Computed values

tetragonal Ba<sub>2</sub>MgRh<sub>4</sub>Sb<sub>3</sub> (P-4m2, no. 115) was studied in r2SCAN, where its unscreened plasma frequency equals 3.36 eV, its v<sub>F</sub>,rms equals 3.74 ×10⁵ m/s, its product of electrical resistivity ρ and carrier mean free path λ equals 18.4 ×10⁻¹⁶ Ω m², its smallest intraband plasma frequency equals 2.68 eV, its largest principal value of ω<sub>p</sub> equals 3.65 eV and its product of bulk resistivity and mean free path (ρ<sub>0λ</sub>) along the optimal axis equals 15.7 ×10⁻¹⁶ Ω m². Within r2SCAN+rVV10, monoclinic Ag<sub>5</sub>InTe<sub>6</sub> (C2/m, no. 12) is found to have an unscreened plasma frequency of 3.58 eV, a v<sub>F</sub>,rms of 5.49 ×10⁵ m/s, a product of electrical resistivity ρ and carrier mean free path λ of 22.6 ×10⁻¹⁶ Ω m², a smallest intraband plasma frequency of 3.22 eV, a largest principal value of ω<sub>p</sub> of 3.85 eV and a product of bulk resistivity and mean free path (ρ<sub>0λ</sub>) along the optimal axis of 20.1 ×10⁻¹⁶ Ω m². Within r2SCAN, orthorhombic TiNb<sub>4</sub>In (Cmmm, no. 65) is found to have an unscreened plasma frequency of 4.06 eV, a v<sub>F</sub>,rms of 4.03 ×10⁵ m/s, a product of electrical resistivity ρ and carrier mean free path λ of 12.6 ×10⁻¹⁶ Ω m², a smallest intraband plasma frequency of 3.11 eV, a largest principal value of ω<sub>p</sub> of 5.19 eV and a product of bulk resistivity and mean free path (ρ<sub>0λ</sub>) along the optimal axis of 8.03 ×10⁻¹⁶ Ω m². orthorhombic Ti<sub>3</sub>In<sub>2</sub>Ga (Cmmm, no. 65) was studied in r2SCAN, where its unscreened plasma frequency equals 3.17 eV, its v<sub>F</sub>,rms equals 3.68 ×10⁵ m/s, its product of electrical resistivity ρ and carrier mean free path λ equals 19.9 ×10⁻¹⁶ Ω m², its smallest intraband plasma frequency equals 1.93 eV, its largest principal value of ω<sub>p</sub> equals 3.73 eV and its product of bulk resistivity and mean free path (ρ<sub>0λ</sub>) along the optimal axis equals 14.2 ×10⁻¹⁶ Ω m². Y3Pt4Ga2 (C2/m) was studied in r2SCAN, where its unscreened plasma frequency equals 3.95 eV, its v<sub>F</sub>,rms equals 4.97 ×10⁵ m/s, its product of electrical resistivity ρ and carrier mean free path λ equals 16.8 ×10⁻¹⁶ Ω m², its smallest intraband plasma frequency equals 2.82 eV, its largest principal value of ω<sub>p</sub> equals 5.22 eV and its product of bulk resistivity and mean free path (ρ<sub>0λ</sub>) along the optimal axis equals 10.6 ×10⁻¹⁶ Ω m². Within r2SCAN, tetragonal TiPd<sub>9</sub>Sn<sub>2</sub> (P4/mmm, no. 123) is found to have an unscreened plasma frequency of 2.69 eV, a v<sub>F</sub>,rms of 4.74 ×10⁵ m/s, a product of electrical resistivity ρ and carrier mean free path λ of 33.2 ×10⁻¹⁶ Ω m², a smallest intraband plasma frequency of 2.42 eV, a largest principal value of ω<sub>p</sub> of 2.81 eV and a product of bulk resistivity and mean free path (ρ<sub>0λ</sub>) along the optimal axis of 30.7 ×10⁻¹⁶ Ω m². Within r2SCAN, monoclinic SrCo<sub>3</sub>P<sub>2</sub> (C2/m, no. 12) is found to have an unscreened plasma frequency of 2.38 eV, a v<sub>F</sub>,rms of 3.07 ×10⁵ m/s, a product of electrical resistivity ρ and carrier mean free path λ of 28.6 ×10⁻¹⁶ Ω m², a smallest intraband plasma frequency of 1.65 eV, a largest principal value of ω<sub>p</sub> of 3.16 eV and a product of bulk resistivity and mean free path (ρ<sub>0λ</sub>) along the optimal axis of 18.0 ×10⁻¹⁶ Ω m². Within r2SCAN, rhombohedral Mg<sub>2</sub>Ti<sub>5</sub>C<sub>3</sub> (R-3m, no. 166) is found to have an unscreened plasma frequency of 3.31 eV, a v<sub>F</sub>,rms of 3.76 ×10⁵ m/s, a product of electrical resistivity ρ and carrier mean free path λ of 18.0 ×10⁻¹⁶ Ω m², a smallest intraband plasma frequency of 1.45 eV, a largest principal value of ω<sub>p</sub> of 3.93 eV and a product of bulk resistivity and mean free path (ρ<sub>0λ</sub>) along the optimal axis of 13.1 ×10⁻¹⁶ Ω m². Within r2SCAN+rVV10, Th3P4-type Nd<sub>3</sub>Se<sub>4</sub> is found to have an unscreened plasma frequency of 2.47 eV, a v<sub>F</sub>,rms of 2.90 ×10⁵ m/s and a product of electrical resistivity ρ and carrier mean free path λ of 24.4 ×10⁻¹⁶ Ω m². tetragonal La<sub>2</sub>Rh<sub>3</sub>SnGe<sub>4</sub> (P-4m2, no. 115) was studied in r2SCAN, where its unscreened plasma frequency equals 3.95 eV, its v<sub>F</sub>,rms equals 5.37 ×10⁵ m/s, its product of electrical resistivity ρ and carrier mean free path λ equals 17.8 ×10⁻¹⁶ Ω m², its smallest intraband plasma frequency equals 1.79 eV, its largest principal value of ω<sub>p</sub> equals 4.68 eV and its product of bulk resistivity and mean free path (ρ<sub>0λ</sub>) along the optimal axis equals 12.9 ×10⁻¹⁶ Ω m². tetragonal Sc<sub>4</sub>AsSe<sub>4</sub> (I4/m, no. 87) was studied in r2SCAN, where its unscreened plasma frequency equals 2.82 eV, its v<sub>F</sub>,rms equals 4.76 ×10⁵ m/s, its product of electrical resistivity ρ and carrier mean free path λ equals 30.2 ×10⁻¹⁶ Ω m², its smallest intraband plasma frequency equals 2.78 eV, its largest principal value of ω<sub>p</sub> equals 2.89 eV and its product of bulk resistivity and mean free path (ρ<sub>0λ</sub>) along the optimal axis equals 29.3 ×10⁻¹⁶ Ω m². Ta4RhPt3 (C2/m) was studied in r2SCAN, where its unscreened plasma frequency equals 6.26 eV, its v<sub>F</sub>,rms equals 6.52 ×10⁵ m/s, its product of electrical resistivity ρ and carrier mean free path λ equals 8.86 ×10⁻¹⁶ Ω m², its smallest intraband plasma frequency equals 5.80 eV, its largest principal value of ω<sub>p</sub> equals 6.65 eV and its product of bulk resistivity and mean free path (ρ<sub>0λ</sub>) along the optimal axis equals 7.74 ×10⁻¹⁶ Ω m².